Simulation summary

Within GGA-PBEsol, wurtzite AlN with Sr on 12.5% of the cation sites and Hf on 12.5% of the cation sites (stress-free, one quasi-random Al36Sr6Hf6N48 cell) is found to have a longitudinal sound speed along c at open circuit of 7.48 km/s. Within r²SCAN, strontium-doped wurtzite Zn0.67Mg0.33O (16.7% of cation sites) (stress-free, one quasi-random Zn24Mg16Sr8O48 cell) (remark: not checked against measurements) is found to have a longitudinal sound speed along c at open circuit of 6.33 km/s. wurtzite GaN with Ca on 4.17% of the cation sites and Sn on 4.17% of the cation sites (stress-free, one quasi-random Ga44Ca2Sn2N48 cell) was studied in GGA-PBEsol (remark: not checked against measurements), where its longitudinal sound speed along c at open circuit equals 7.61 km/s.